DFT results

## AgCuV₂O₆ (C2/c)
DFT-HSE06 results
calculated band gap: 2.00 eV

## Ca₃Pt₂ (R-3)
DFT-r2SCAN results
calculated band gap: 0.00 eV

## Sr₄PCl₅ (Immm)
DFT-HSE06 results
calculated band gap: 2.69 eV

## TlCa2AcSe4 (P2/m)
r2SCAN+rVV10 results
calculated band gap: 0.91 eV

## RbAlTiO₄ (Pna2₁)
DFT-r2SCAN results
calculated band gap: 5.16 eV

## Ba3PbHf2O9 (P-3m1)
DFT-HSE06 results
calculated band gap: 4.48 eV

## Mg2Ir5GaB2 (P4/mbm)
DFT-r2SCAN results
calculated band gap: 0.00 eV

## Li₈Mn₂Pa₂O₁₁ (P1)
r2SCAN+U results
calculated band gap: 1.76 eV

## CsPtGa (Cmme)
DFT-HSE06 results
calculated band gap: 0.00 eV

## Cm₂Br₅ (P2₁/m)
DFT-HSE06 results
calculated band gap: 1.17 eV

## inverse trirutile Cr₂WO₆
DFT-HSE06 results
calculated band gap: 2.83 eV

## MgPd₈Au₂ (C2/m)
DFT-r2SCAN results
calculated band gap: 0.00 eV